Computed values

compound; space group; method; result
LiAlSiS4; Pc; r2SCAN+rVV10; "shear modulus 22 GPa; Young's modulus 54 GPa"
K4In3AlP4; Pm, no. 6; r2SCAN+rVV10; "density 3.25 g/cm³; energy above competing phases 36 meV/atom; cohesive energy 3.00 eV/atom"